{"compound": "K2Fe4GeO9", "space_group": "C2", "method": "PBE+U", "volume per atom [Å³ per atom]": 16.3}
{"compound": "Ba2SrO3 (barium strontium oxide)", "space_group": "P-3m1", "method": "TPSS", "orientationally averaged effective hole mass (harmonic average) [m_e]": 1.601}
{"compound": "Pt2BeSi (platinum beryllium silicide)", "space_group": "Fm-3m", "system": "on the lattice of Pt2BeGa", "method": "GGA-PBEsol", "D(E) averaged from about 0.2 eV below to about 0.2 eV above E_F [states/eV per atom]": 0.456, "average band velocity magnitude at E_F [10⁵ m/s]": 7.202}
{"compound": "MgZnO2 (magnesium zinc oxide)", "space_group": "Pm", "method": "GGA-PBEsol", "wavenumber of the lowest-lying optical phonon at the Brillouin zone centre (negative if imaginary) [cm^-1]": 81.76, "one-third of the trace of the high-frequency dielectric tensor": 3.875, "polarization-averaged long-wavelength refractive index": 1.968}
{"compound": "Cu2MnSn", "space_group": "Cmcm", "method": "WC", "D(E) averaged from about 0.2 eV below to about 0.2 eV above E_F [states/eV per atom]": 0.515, "near-E_F spin polarization [%]": -25.89, "max. atomic spin moment m_s [Bohr magnetons]": 3.433, "expt.": "Cu2MnSn (Heusler, Fm-3m): ordered moment 4.1 μB (for Mn)"}
{"compound": "Ag3In3SnSb", "space_group": "Pm", "system": "+2.4% biaxial strain in the (010) plane", "method": "LDA", "volume per atom [Å³ per atom]": 22.9}
{"compound": "Cd2SSe", "space_group": "P3m1", "system": "+2.25% biaxial strain in the (0001) plane", "method": "SevenNet-l3i5 (machine-learned potential)", "remark": "without LO-TO splitting", "highest optical phonon frequency at Γ [cm^-1]": 235}
{"compound": "Li2HOCl", "space_group": "Pnma", "method": "r2SCAN+D3(BJ)", "calculated VBM–CBM gap [eV]": 5.82}
{"compound": "RuFeS4 (ruthenium iron sulfide)", "space_group": "P2/m", "system": "+1.5% biaxial strain in the (010) plane", "method": "GGA-PBEsol", "wavenumber of the lowest-lying optical phonon at the Brillouin zone centre (negative if imaginary) [cm^-1]": 178.4}
{"compound": "Co4BC", "space_group": "I422", "system": "spins ferromagnetic", "method": "LDA", "remark": "doubtful", "volume per atom [Å³ per atom]": 8.0}
{"compound": "Fe-Co-Pd compound Fe2CoPd5", "space_group": "P4/mmm", "system": "+1.5% biaxial strain in the (100) plane", "method": "PET-OMat-S (machine-learned potential)", "volume per atom [Å³ per atom]": 14.4}
{"compound": "ZrTiTe4 (zirconium titanium telluride)", "space_group": "P-3m1", "method": "optB88-vdW", "remark": "doubtful: it includes the strain energy of another functional's geometry", "enthalpy of formation [eV atom⁻¹]": -0.81}
{"compound": "cubic perovskite cesium cadmium fluoride", "system": "+2.4% uniaxial strain along [001]", "method": "GLLB-SC", "remark": "doubtful", "orientationally averaged effective hole mass (harmonic average) [m_e]": 0.926}
{"compound": "TaW6N7 (tantalum tungsten nitride)", "space_group": "R-3", "method": "MACE-MPA-0 (machine-learned potential)", "wavenumber of the lowest-lying optical phonon at the Brillouin zone centre (negative if imaginary) [cm^-1]": -222.7}
{"compound": "SiGe7", "space_group": "P3m1", "system": "-4.5% uniaxial strain along [0001]", "method": "GFN1-xTB (tight binding)", "remark": "without LO-TO splitting", "highest optical phonon frequency at Γ [cm^-1]": 338}
{"compound": "beta-tin selenide", "system": "-1.5% biaxial strain in the (010) plane", "method": "LAK", "calculated VBM–CBM gap [eV]": 0.26, "expt.": "unstrained SnSe (Pnma): band gap 0.9 eV (indirect)"}